Computed values

DFT-HSE06 predicts that interstitial O near the monoclinic HfO2(001)/amorphous SiO2 interface (2.2 Å into the monoclinic HfO2 from interface 1, bonded to 2 Hf + 1 O at charge +2, bonded to 2 Hf + 1 Si at charge -2) (remark: one site in one model; a metastable level; the defect moves or rebonds away from this site; not converged with the cell's size; its depth differs with its charge; this method missed its lab check) has a vertical -1→-2 transition level above the VBM of monoclinic HfO2 of 3.49 eV, an ionic relaxation energy in charge state -2 after a vertical transition from charge state -1 of 1.84 eV, a vertical -2→-1 transition level above the VBM of monoclinic HfO2 of 0.44 eV, an ionic relaxation energy in charge state -1 after a vertical transition from charge state -2 of 1.21 eV and a mass-weighted distortion ΔQ (-1/-2) of 4.2 amu^½ Å.